Computed values

At the rev-vdW-DF2//r²SCAN+rVV10 level, a neutral Sn atom on Ge's site in clean adatom-covered Ge(111)-(2×2) surface (surface cell area 1.66 nm²) (remark: r2SCAN+rVV10 missed its lab check) shows an energy of segregation from the sixth atomic layer into an adatom's place, negative when favourable of -0.65 eV, a ΔE<sub>seg</sub> from atomic layer 6 to an adatom-capped site of atomic layer 1 (top layer = 1), negative if favourable of -0.30 eV, a ΔE<sub>seg</sub>(6→1, 3-fold site), negative = favourable of -0.28 eV, a ΔE<sub>seg</sub> from layer 6 to layer 2, negative when the atom prefers layer 2 of -0.25 eV and a 6th-to-3rd-layer segregation energy, negative when segregation is favoured of -0.10 eV.